DFT results

rev-vdW-DF2 predicts that the band of the symmetric Si-Cl stretch of Cl bonded to Si (one mode per cell) at the reacting site after the step SiCl2(g) → SiCl2* (at neighbouring atoms of two dimers in one row (bare Ge and bare Ge)) on clean Si(001)-2×1 (2.4 nm² cell) (remark: the product may have lower forms) has a vibrational frequency in the harmonic approximation of 482 cm⁻¹.
harmonic transition-state theory on optB88-vdW//rev-vdW-DF2 gives HCOOH* → CHOH* + O* on Mo(110) precovered with 3.6 PF₃/nm² (in-plane cell area 1.12 nm²) (remark: the same calculation in rev-vdW-DF2 missed its lab check on clean surfaces' barriers) a log10 of the rate constant of the forward reaction in s⁻¹ at 200 °C of 9.9, a log10 of the rate constant of the forward reaction in s⁻¹ at 300 °C of 10.5, a log10 of the rate constant of the forward reaction in s⁻¹ at 400 °C of 10.9 and a log10(k_rev/s⁻¹) at 300 °C, per site at unit coverages of -1.2.
B3LYP-D4/C-PCM with 12 explicit outer waters predicts that [RhCl(OH)(H₂O)₄]⁺ in aqueous solution (singlet octahedral complex) has a mean Rh–Cl bond distance of 2.350 Å, an average Rh–O(hydroxide) bond length of 2.011 Å, a mean rhodium–oxygen distance for inner-sphere water ligands of 2.076 Å, a number of hydrogen bonds donated to outer-sphere water molecules of 8 and a H-bond count with outer waters (solute as acceptor) of 5.
harmonic transition-state theory on r2SCAN+rVV10//rev-vdW-DF2 predicts that the elementary step NH₂(ads) + O(ads) → NH(ads) + OH(ads) on θ-CuAl₂(101) (Al/Cu termination) (remark: the same calculation in rev-vdW-DF2 missed its lab check on barriers) has a log10 of the forward reaction rate per site in s⁻¹ at unit coverages and 200 °C of -3.1, a log10 of the forward reaction rate per site in s⁻¹ at unit coverages and 300 °C of -0.4, a log10 of the forward reaction rate per site in s⁻¹ at unit coverages and 400 °C of 1.5 and a log10(k_rev/s⁻¹) at 300 °C, per site at unit coverages of 6.3.